DFT results

When TlCl in Pm-3m, no. 221 is calculated with vdW-DF-cx, the zone-centre transverse optical phonon frequency is 62.0 cm-1. When it is measured, the zone-centre TO phonon is 63 cm⁻¹ (infrared reflectivity oscillator fit).
We ran AM05 on C15 HfCo2 and found that its Hf spin magnetic moment m_s is 0.03 μ_B and its Co spin magnetic moment m_s is 0.26 μ_B.